Simulation summary

cleavage of adsorbed RhO(hfac) into surface-bound RhO and hexafluoroacetylacetonate fragments on Rh(100), hfac: hexafluoroacetylacetonate
functional: harmonic transition-state theory on r2SCAN+rVV10//rev-vdW-DF2
remark: the same calculation in rev-vdW-DF2 missed its lab check on barriers; an earlier saddle may be higher
log10(kf/s⁻¹) at 200 °C: 7.1
log10(kf/s⁻¹) at 300 °C: 8.0
log10(kf/s⁻¹) at 400 °C: 8.7
log10 of the backward rate constant in site⁻¹ s⁻¹ at 300 °C and unit coverages: 10.3

reaction Ru(cymene)(tmm)* → Ru(cymene)* + tmm* on Ru(0001) precovered with 5.0 H per nm², 1.59 nm² cell, cymene: p-cymene, tmm: trimethylenemethane
functional: harmonic transition-state theory on r2SCAN+rVV10//rev-vdW-DF2
remark: the same calculation in rev-vdW-DF2 missed its lab check on clean surfaces' barriers; the search may have missed a lower arrangement of the layer; DFT didn't follow the whole path; may be too fast, as any rise to the separated fragments isn't counted
log10(kf/s⁻¹) at 200 °C: 3.5
log10(kf/s⁻¹) at 300 °C: 5.2
log10(kf/s⁻¹) at 400 °C: 6.4

elementary step (CH3)2NNH2* → N(CH3)2* + NH2* over Mo(110) in the presence of 2.9 preadsorbed (CH3)3CN species per nm², 1.75 nm² of surface per periodic cell
functional: harmonic transition-state theory on optB88-vdW//rev-vdW-DF2
remark: the same calculation in rev-vdW-DF2 missed its lab check on clean surfaces' barriers; may be too fast, as any rise to the separated fragments isn't counted
log10(kf/s⁻¹) at 200 °C: 9.1
log10(kf/s⁻¹) at 300 °C: 9.7
log10(kf/s⁻¹) at 400 °C: 10.1

the reaction CH3CH(CH3)OH* → CH3CH(CH3)O* + H* on Ir(111) precovered with 3.1 acac per nm², 1.61 nm² cell, acac: acetylacetonate
functional: harmonic transition-state theory on rev-vdW-DF2
remark: this method missed its lab check on clean surfaces' barriers; the layer has a lower arrangement that the search missed; the search may have missed a lower arrangement of the layer; may be too fast, as any rise to the separated fragments isn't counted
log10(kf/s⁻¹) at 200 °C: 4.4
log10(kf/s⁻¹) at 300 °C: 5.8
log10(kf/s⁻¹) at 400 °C: 6.8
log10(sr) at 300 °C, with sr the reactive sticking coefficient without blocking by the layer: -8.1

the reaction Ru(acac)2(CO)2* → Ru(acac)2(CO)* + CO* on Al/Ru-terminated RuAl(110), acac: acetylacetonate
functional: harmonic transition-state theory on RPBE//rev-vdW-DF2
remark: the reactant is unbound in this method, so this means little
log10(kf/s⁻¹) at 200 °C: 11.9
log10(kf/s⁻¹) at 300 °C: 12.3
log10(kf/s⁻¹) at 400 °C: 12.5